First-principles data

Sc2Pt2Ni2ZnIn (No. 115) by MACE-MPA-0 (machine-learned potential) (remark: doubtful: the cell and its end members may not have kept one structure) -> mixing energy relative to ScPtNiZn and ScPtNiIn in the I-4m2 structure 11.96 meV per atom